Computed values

- glassy ZrO2, Na at an interstitial site (Na(i)), mean over sites: HSE06 (remark: this method missed its lab check; a learned potential made the glass; only 1 of 6 sites gave a value) vertical charge transition level above the VBM, charge 0 to +1 3.85 eV, EC − Et, vertical transition 0 → +1 1.29 eV